Computed values

## ramsdellite TiO2
revTPSS results
hole mass (harmonic mean over directions): 1.875 m_e
experimental value: TiO2 (anatase, I41/amd): hole mass 0.8 m_e

## Cs2FeGaS4 (space group C2), under biaxial strain of +3% in the (001) plane
DFT-PBE results
largest spin moment on one atom: 3.360 μB

## HfZrC2 (space group R-3m)
WC results
density of states within about 0.2 eV of the Fermi level: 0.149 states/eV per atom

## Zn6Cu2CO (space group P4/mmm)
DFT-PBE results
density of states within about 0.2 eV of the Fermi level: 0.256 states/eV per atom

## WMoP2I2 (space group P-6m2)
WC results
density of states within about 0.2 eV of the Fermi level: 0.646 states/eV per atom

## TaV2MoO6 (space group R3), +1% [0001] uniaxial strain
WC results
density of states within about 0.2 eV of the Fermi level: 0.398 states/eV per atom
spin polarisation near the Fermi level: 74.76 %
largest spin moment on one atom: 1.167 μB

## LiPNF (space group R3m)
PBE0@PBE results
calculated smallest direct gap: 4.171 eV

## Nb3Co3SnGeSi2 (space group Pm)
DFT-PBEsol results
density: 7.676 g/cm³
mean distance to the nearest neighbour: 2.372 Å
lattice constant a: 6.107 Å
lattice constant b: 3.566 Å
lattice constant c: 6.986 Å
β of the conventional cell: 91.22 °

## Au3Ga (space group Pm-3m)
SCAN results
volume: 17 Å³/atom

## B19 WIr (space group Pmma)
SevenNet-l3i5 (machine-learned potential) results
formation energy: -0.3 eV/atom

## In2AlAs3 (space group I-4m2)
DFT-r2SCAN results
volume: 26 Å³/atom

## Zn4GeSiO8 (space group I-4), +3% [100] uniaxial strain
rigid-ion Morse (force field) results
energy relative to the unstrained cell: 2.142 meV/atom
uniaxial stress, positive in tension: 2.018 GPa